Ga2SnI6 [R3] was studied in r²SCAN+rVV10, where its hole eff. mass (ab plane) equals 2.1 m_0 and its mh* along c equals 0.64 m_0.
Within DFT (r2SCAN), VRu5Ga4 [P4/mmm] is found to have a single-crystal elastic constant C11 of 371 GPa, a single-crystal elastic constant C12 of 177 GPa, a single-crystal elastic constant C13 of 170 GPa, a single-crystal elastic constant C33 of 361 GPa, a single-crystal elastic constant C44 of 117 GPa and a single-crystal elastic constant C66 of 129 GPa.
ScMgZr2 [P4mm] was studied in DFT (r2SCAN), where its shear modulus equals 29.0 GPa, its Young's modulus of elasticity equals 75.9 GPa, its ν equals 0.31, its volumetric mass density equals 4.48 g/cm3, its B equals 66.6 GPa and its universal anisotropy index A^U equals 2.4.
Y3RuPt2 [P4/mmm] was studied in DFT (r2SCAN), where its shear modulus equals 45.7 GPa, its Young's modulus of elasticity equals 122 GPa, its ν equals 0.33, its volumetric mass density equals 10.2 g/cm3, its B equals 121 GPa and its universal anisotropy index A^U equals 0.12.
Within r²SCAN with spin–orbit coupling, Sr2AcPaP4 [P2/m] is found to have a magnitude of the valence-band spin splitting of 0.00 meV, a coefficient α of the SOC-induced valence-band spin splitting of 0.00 eV Å, a spin splitting of the conduction band of 0.00 meV and a k-linear conduction-band spin-splitting coefficient of 0.00 eV Å.
Within r²SCAN+rVV10 shifted to the HSE06 gap, C12H6O3 [C2/c] is found to have a refractive index extrapolated to infinite wavelength of 1.88, an ε_inf of 3.52, a 589 nm refractive index of 1.94, a Δn (long-wavelength limit) of 0.478, a birefringence at 589 nm of 0.538 and an Abbe number Vd of 18.
K2SnBr6 [P21/c] was studied in hybrid DFT (HSE06), where its calculated minimum vertical gap between the valence and conduction bands equals 2.82 eV, its calculated band gap with SOC equals 2.74 eV and its calculated lowest direct bandgap including spin-orbit interaction equals 2.74 eV.
Within r²SCAN+rVV10, Cs3Cd2Br3Cl4 [Immm] is found to have a hole effective mass along the b axis of 0.78 m_0 and a hole effective mass along [100] of 28 m_0.
Y4Se3 [R-3m] was studied in r²SCAN+rVV10, where its σ_abs/V for a small spherical nanoparticle in water at λ = 400–700 nm equals 43 μm²/μm³ and its σ_abs/V for a small spherical nanoparticle in water at λ = 700–1350 nm equals 5.5 μm²/μm³.
Within DFT (r2SCAN), Ba10Ge7O3 [P-6m2] is found to have a shear modulus of 23.1 GPa, a Young's modulus of elasticity of 58.0 GPa, a ν of 0.25, a volumetric mass density of 5.21 g/cm3, a B of 38.6 GPa and a universal anisotropy index A^U of 0.13.
Within r²SCAN+rVV10, C6H4BrNO2Pb [C2/c] is found to have a compression modulus of 16 GPa.
BaCaCoF6 [P-31c] was studied in r²SCAN+U, where its Bader partial charge averaged over Ba sites equals 1.76 e, its Bader partial charge averaged over Ca sites equals 1.67 e, its Bader partial charge averaged over Co sites equals 1.54 e and its Bader partial charge averaged over F sites equals -0.83 e.
Within DFT (r2SCAN), La2NiRh4Sb3 [P-4m2] is found to have a Bader partial charge averaged over La sites of 1.59 e, a Bader partial charge averaged over Ni sites of -0.02 e, a Bader partial charge averaged over Rh sites of -0.79 e and a Bader partial charge averaged over Sb sites of 0.00 e.
Within DFT (r2SCAN), AcPuN3 [C2/m] is found to have a hole effective mass along the b axis of 1.1 m_0, a hole effective mass at 3° from the c axis of 11 m_0 and a hole effective mass at 3° from the normal to the bc plane of 35 m_0.
Hf4Ru3Rh [I4/mmm] was studied in DFT (r2SCAN), where its enthalpy of formation equals -0.86 eV atom⁻¹.
Sc12HfAl3 [P4/mmm] was studied in DFT (r2SCAN), where its compression modulus equals 64 GPa.